Simulation summary

HSE06 (relaxed in HSE06) predicts that the F-for-O substitution in amorphous Ga-Zn oxide with 1 Ga to every 1 Zn (at an O site originally bonded to Ga at 1.83 Å, Ga at 1.84 Å, Zn at 1.98 Å) (remark: a learned potential made the glass; not checked against measurements; one site in one model; one of its charges may have a lower form; includes a lasting rearrangement of the glass) has a transition level below conduction band (+1/-1) of -0.13 eV. DFT-HSE06 gives Cd replacing B next to a vacant N site in a free-standing h-BN monolayer (remark: the electrons may not be bound; the conduction band edge is a weakly bound state; such values missed their lab check) a transition level below conduction band (-1/-2) of -0.91 eV.